First-principles data

aqueous [Ag(C3H4N2)2]⁺, linear, singlet, ligand bound by 2 ring N, protonated at ring N ×2; ligand, in any protonation state: imidazole / B3LYP-D4/C-PCM with 12 explicit outer waters / average Ag–N(ring) bond length 2.097 Å / number of H-bonds donated to outer-shell waters 2 / count of accepted hydrogen bonds from outer-sphere water 0.00